Calculated properties

Compound	System	Theory	Remark	Result
amorphous 4:1:1 indium-gallium-zinc oxide	Zn atom (neighbours O at 1.90, 1.98 and 2.12 Å; H at 1.75 Å; nearest metal In at 3.04 Å; 1.75 Å from the defect) at interstitial H (charge -1; as H on metal; nearest metals Zn at 1.8 Å, In at 1.8 Å, Zn at 3.2 Å, Ga at 3.4 Å and Ga at 3.7 Å)	HSE06 on r2SCAN geometries	such values missed their lab check; a learned potential made the glass; usually not the lowest form at this charge; includes a lasting rearrangement of the glass	⁶⁷Zn NMR quadrupolar coupling parameter C_Q -30.5 MHz; EFG tensor asymmetry 0.67
amorphous In-Zn mixed oxide with a molar In-to-Zn ratio of 2:1	Zn atom (bonded to 4 O; 3.74 Å from the defect) at an O vacancy (charge +2; the missing O was bonded to 4 In; nearest metals In at 2.4 Å, In at 2.4 Å, In at 2.7 Å, In at 2.9 Å and Zn at 3.6 Å)	HSE06 on r2SCAN geometries	such values missed their lab check; a learned potential made the glass	⁶⁷Zn NMR quadrupolar coupling parameter C_Q 14.7 MHz
amorphous In-Zn mixed oxide with a molar In-to-Zn ratio of 1:3	Zn atom (bonded to 4 O; 3.83 Å from the defect) at an O vacancy holding one H (charge -1; as H on metal; the missing O was bonded to 3 In and 1 Zn; nearest metals Zn at 1.8 Å, In at 1.9 Å, Zn at 2.0 Å, In at 2.8 Å and In at 3.7 Å)	LAK on r2SCAN geometries	such values missed their lab check; a learned potential made the glass; it may ionize in a larger cell; metals trap two of the electrons, and in HSE06 such forms are almost never as stable as charge +1; includes a lasting rearrangement of the glass	⁶⁷Zn NMR quadrupolar coupling parameter C_Q -13.2 MHz
amorphous In-Zn mixed oxide with a molar In-to-Zn ratio of 1:5	Zn atom (bonded to 4 O at 1.96 to 2.06 Å), pristine, quenched model 6	r2SCAN with semicore states	such values missed their lab check; a learned potential made the glass	⁶⁷Zn NMR quadrupolar coupling parameter C_Q 21.0 MHz
amorphous Ga-Zn oxide (Ga:Zn = 1:1)	Zn atom (with a share of the trapped electrons; neighbours O at 2.00, 2.08 and 2.24 Å; nearest metal Zn at 2.42 Å; 2.84 Å from the defect) at an O vacancy holding one H (charge -1; as H on metal; the missing O was bonded to 1 Ga and 2 Zn; nearest metals Ga at 1.7 Å, Zn at 2.0 Å, Zn at 2.3 Å, Zn at 2.8 Å and Ga at 3.6 Å)	r²SCAN	such values missed their lab check; a learned potential made the glass; it may ionize in a larger cell; metals trap two of the electrons	⁶⁷Zn NMR quadrupolar coupling parameter C_Q -14.1 MHz; EFG tensor asymmetry 0.32
amorphous In-Ga-Zn oxide (In:Ga:Zn = 3:2:1)	Zn atom (neighbours O at 1.88, 1.92, 2.12 and 2.16 Å; nearest metal Ga at 3.04 Å; 2.79 Å from the defect) at interstitial H (charge +1; as a hydroxyl; nearest metals In at 2.5 Å, Zn at 2.5 Å, Zn at 2.8 Å, In at 2.9 Å and In at 3.0 Å)	LAK on r2SCAN geometries	such values missed their lab check; a learned potential made the glass	⁶⁷Zn NMR quadrupolar coupling parameter C_Q 54.7 MHz; EFG tensor asymmetry 0.62
amorphous 5:1:3 indium-gallium-zinc oxide	Zn atom (bonded to 4 O at 1.96 to 2.05 Å), pristine, quenched model 6	r2SCAN with semicore states	such values missed their lab check; a learned potential made the glass	⁶⁷Zn NMR quadrupolar coupling parameter C_Q -21.7 MHz
amorphous Ga-Zn mixed oxide with a molar Ga-to-Zn ratio of 1:2	Zn atom (bonded to 4 O; 3.80 Å from the defect) at an O vacancy holding two H (charge +2; as one H on metal and a hydroxyl; the missing O was bonded to 1 Ga and 3 Zn; nearest metals Ga at 1.7 Å, Zn at 2.3 Å, Zn at 2.8 Å, Zn at 3.0 Å and Zn at 3.4 Å)	LAK on r2SCAN geometries	such values missed their lab check; a learned potential made the glass	⁶⁷Zn NMR quadrupolar coupling parameter C_Q -17.7 MHz